Calculated properties

Calculations on F1 La1 O3 Se1 (P-1) (-1.5% uniaxial strain parallel to [001]) with DFT-PBEsol yield a static dielectric constant ε0 of 9.2.
With DFT-PBEsol, we obtain for Ca1 Ga2 Se2 Te2 (Cccm) (remark: doubtful) a static dielectric constant ε0 of 15.5.
With DFT-PBEsol, we obtain for Au1 Ba2 Cl1 O2 (R-3m) a static dielectric constant ε0 of 9.2.
With DFT-r2SCAN, we obtain for Ba1 Ga1 O5 Ta1 (C2/c) a static dielectric constant ε0 of 21.8.